Task: estimate the r2SCAN with HSE06 band edges result for a tin dopant on a silicon site (Sn_Si) in α-quartz SiO2 [P3221, No. 154] (remark: a charge may not be stable).
Answer: zero-phonon line energy E_ZPL for capture of a hole by the defect with charge -1 6.11 eV, reorganization energy for hole capture by the q = -1 defect 1.99 eV, mean phonon energy of the q → q + 1 hole-capture transition with q = -1 62 meV, Huang–Rhys factor S (lower bound, hole capture, q = -1) 32.0, classical energy barrier for hole capture by multiphonon emission at charge -1 2.14 eV and emission FWHM at 300 K for hole capture in charge state -1 0.91 eV

Task: estimate the ωB97M-V//ωB97X-D3(BJ) result for gaseous Rh(O)H2 (name: dihydridooxorhodium).
Answer: O 2p AO contribution to the ionized MO (vertical ionization) 47 %, Rh 4d AO contribution to the ionized MO (vertical ionization) 43 %, H 1s AO contribution to the ionized MO (vertical ionization) 8 % and r_rms of the orbital vacated on vertical ionisation 1.4 Å